Simulation summary

At the r2SCAN level, a (100) slab of Ho3PON4 in I4/mcm, no. 140 (Ho termination above 2 N, from the bulk band edges) (remark: The ionisation energy lies outside the usual range, so it may be wrong; 4f levels left out) shows an E_vac − E_VBM of 1.38 eV.

At the r2SCAN level, the (11-22) surface of BaPtTaO6 in P312 (ending in O over 2 O) shows a vertical relaxation of surface oxygen (negative towards the centre of the slab) of -0.34 angstrom.

At the r2SCAN level, Al and Ta on each other's sites in D022 TaAl3 in I4/mmm (charge: 0) shows an E_f (close antisite pair) of 3.62 eV.

According to r2SCAN with HSE06 band edges, La on Nb's site in Ca2LaNbO6 in R3 (remark: further charges may be stable) has a double acceptor level (−/2−) above E_v of 1.39 eV and a double acceptor level (−/2−) below E_c of 3.94 eV.

At the r2SCAN with HSE06 band edges level, a H_i center in Hf4Ca3SrO12 in Pm, no. 6 shows a transition level (+/−) above E_v of 4.34 eV and a transition level (+/−) below E_c of 1.73 eV.

According to HSE06, Ga_Al–Hf_Al in theta-Al2O3 has an E_b for Ga_Al^{0} + Hf_Al^{+} -> (Ga_Al–Hf_Al)^{+} (positive if bound) of -0.02 eV and an E_b for Ga_Al^{0} + Hf_Al^{-} -> (Ga_Al–Hf_Al)^{-} (positive if bound) of 0.73 eV.

At the r2SCAN+rVV10 level, a (110) slab of N2H7GaF4 in C2/m, no. 12 (H termination above H and NH2) shows a mean of the two principal surface stresses (tension positive) of 0.2 N/m.

At the r2SCAN level, the (10-10) surface of Zr6MnTe2 in P-62m (ending in Zr over Te) shows a work function of 3.51 eV.

At the r2SCAN level, a (10-12) slab of Cu2CaS2 in P-3m1, no. 164 (S termination above Cu) shows a vertical relaxation of surface sulfur (negative towards the centre of the slab) of 0.03 angstrom.

According to r2SCAN with HSE06 band edges, a Lu_i center in Lu2SrO4 in Pnma, no. 62 (remark: further charges may be stable) has an E_ZPL (hole capture, initial charge +1) of 4.32 eV, a lattice relaxation energy for hole capture by the +1 charge state of 1.14 eV, a photoluminescence peak energy for radiative recombination of a valence-band hole with the defect in charge state +1 of 3.19 eV and an emission bandwidth at 300 K for hole capture by a center of charge +1 of 0.62 eV.

At the r2SCAN with HSE06 band edges level, La on Sr's site in SrWO4 in P4/nbm (remark: further charges may be stable) shows a donor level (+/0) above E_v of 4.24 eV and a donor level (+/0) below E_c of 1.10 eV.

At the r2SCAN+rVV10 with HSE06 band edges level, N on Te's site in BiSb3Te6 in Cm (site 2a at 0.77 0 0.59, in the growth that favours it most) shows an E_f(q = 0, E_F = E_VBM) of 3.10 eV and an E_f(q = -1, E_F = E_VBM) of 3.11 eV.

According to r2SCAN, a (100) slab of Ba2AgP2O8 in C2/m, no. 12 (half a layer of Ag termination above O) has a surface energy of 0.60 J m-2.

According to HSE06, a (001) slab of Mn2Ba2OSe2F2 in I4/mmm, no. 139 (half a layer of Se termination above Ba, from the bulk band edges) has an electron affinity of 3.19 eV.

According to r2SCAN with HSE06 band edges, a V_Na center in AgNa4F5 in Immm, no. 71 (site 4i at 0 0 0.4, in the growth that favours it most) (remark: further charges may be stable; Its formation energy is below zero at every Fermi level, so either the crystal takes up this defect in bulk, or a competing phase that would limit it isn't listed) has an E_f(q = 0, E_F = E_VBM) of -0.72 eV and an E_f(q = -1, E_F = E_VBM) of 1.10 eV.

At the r2SCAN level, a (001) slab of K2Cu3Se4O12 in P-1, no. 2 (Se termination above 2 O, from the bulk band edges) shows an E_vac − E_VBM of 6.09 eV.

According to r2SCAN+rVV10 with HSE06 band edges, a Hg_i center in CdHg3S4 in Pmn2_1, no. 31 (in the growth that favours it most) (remark: further charges may be stable) has a defect formation energy with E_F halfway between the VBM and CBM of 0.73 eV.

At the r2SCAN level, the (110) surface of GaAl3N4 in Pmn21 (ending in GaN over AlN, from the bulk band edges) shows an electron affinity of 2.05 eV.

According to r2SCAN, a random solid solution of Cu0.875Ag0.125GaS2 in I-42d, no. 122 has an enthalpy of formation of -0.70 eV per atom.

According to HSE06, a (010) slab of ScNH3Br3 in P-1, no. 2 (Br termination above Br and H, from the bulk band edges) has an electron affinity of 3.65 eV.

At the r2SCAN+rVV10 with HSE06 band edges level, Zn vacancy in BaCaZnP2 in Cmc21 (remark: further charges may be stable) shows a transition level (4+/2−) above E_v of 0.14 eV and a transition level (4+/2−) below E_c of 1.05 eV.

According to r2SCAN with HSE06 band edges, an Al_Zn center in ZnY2S4 in Pnma, no. 62 has an E_ZPL (hole capture, initial charge 0) of 3.22 eV, a lattice relaxation energy for hole capture by the 0 charge state of 0.23 eV, a photoluminescence peak energy for radiative recombination of a valence-band hole with the defect in charge state 0 of 3.00 eV and an emission bandwidth at 300 K for hole capture by a center of charge 0 of 0.26 eV.

At the r2SCAN+rVV10 level, a (11-20) slab of ZnCd4Se5 in R3m, no. 160 (ZnCd4Se5 termination above ZnCd4Se5, from the bulk band edges) shows an electron affinity of 4.87 eV.

According to r2SCAN, a (100) slab of Rh4LaSr in F-43m, no. 216 (half a layer of Sr termination above 2 Rh) has a mean of the two principal surface stresses (tension positive) of 2.0 N/m.